{"formula": "cesium palladium hydride (Cs2PdH2)", "sg": "Pnnm", "case": "(001) surface, 13.6 Å thick", "xc": "DFT (LDA)", "computed VBM–CBM gap [eV]": 1.6}